Compound & Space group & System & Functional & Remark & Result \\
\hline
cubic SrTiO$_{3}$ & Pm$\bar{3}$m & Rh$_{\mathrm{Ti}}$ & r²SCAN & - & distance from the Rh atom to its nearest neighbour, O (charge +1) 1.93 Å; displacement of the Rh atom from the lattice site (charge +1) 0.00 Å; distance from the Rh atom to its nearest neighbour, O (charge 0) 1.96 Å; displacement of the Rh atom from the lattice site (charge 0) 0.00 Å; distance from the Rh atom to its nearest neighbour, O (charge -1) 2.01 Å; displacement of the Rh atom from the lattice site (charge -1) 0.00 Å \\
4H-SiC & - & complex of a H interstitial and a vanadium atom occupying a Si lattice site, 4H polytype, charge -2, spin 1, on the quasi-cubic site of Si, about Cs symmetry, nucleus: Si with 4 C at 1.83 to 1.93 Å and 1 H at 1.87 Å, 2.94 Å from the atom with the most spin, mean of 2 alike & PBEsol on HSE06 geometries & the isotropic part lacks core polarization & isotropic ²⁹Si hyperfine coupling a -26.7 MHz; axial ²⁹Si hyperfine coupling b (A∥ = a + 2b) -0.85 MHz \\